Task: estimate the PBEsol ΔSCF on r²SCAN+rVV10 geometries result for a surface W atom (bonded to H and 10 W, and to C of the adsorbate; level with the adsorbate-free surface's top heavy atom; one of 2 alike) beside the adsorbed product of the step SiMe3* → SiMe2* + Me* (earlier: SiMe3(NMe2) dissociates at its bond to NMe2) on uncovered (110) face of tungsten (coverage 0.88 per nm²) (remark: its lab check passed, but had no case like this; the product may have lower forms).
Answer: W 4f7/2 binding energy (referenced to the Fermi level, calibrated to one measured line) 31.26 eV and ΔBE(W 4f7/2) vs. the substrate peak -0.13 eV